We ran ωB97M-V//ωB97X-D3(BJ) on a ligand-transfer intermediate in the gas-phase reaction Rh(CH2CHCH2)3 + Al(C2H5)3 → Rh(CH2CHCH2)2(C2H5) + Al(CH2CHCH2)(C2H5)2 (2S+1 = 1, both reactant-side and product-side bonds present) (remark: not checked against measurements) and found that its H_rel (298 K, separated reactants as zero) is -6.6 kJ mol⁻¹.

When the reactant complex of the gas-phase ligand exchange Ti(CH3)2Cp2 + AlH3 → TiH(CH3)Cp2 + AlH2(CH3) (total electron spin 0) is calculated with ωB97M-V//ωB97X-D3(BJ) (remark: not checked against measurements), the H_rel (298 K, separated reactants as zero) is -48.1 kJ mol⁻¹.

When the reactant complex of the gas-phase reaction HfCp2Cl2 + Si(OH)(CH3)(OSiH3)2 → Hf(OSi(CH3)(OSiH3)2)CpCl2 + CpH (singlet; second reactant: a molecular model of a silanol beside a methyl; surface modeled: a low-k organosilicate) is calculated with r²SCAN-D4//ωB97X-D3(BJ) (remark: not checked against measurements), the H_rel (298 K, separated reactants as zero) is -37.1 kJ mol⁻¹.

We ran PBE0-D3(BJ)//ωB97X-D3(BJ) on the reactant complex of the gas-phase reaction Hf(CH3)2Cp2 + Si(O)(OSiH3)2 → Hf(OSi(CH3)(OSiH3)2)(CH3)Cp2 (singlet; second reactant: a molecular model of a silanone, which is an Si=O; surface modeled: silica) (remark: not checked against measurements) and found that its H_rel (298 K, separated reactants as zero) is -102.0 kJ mol⁻¹.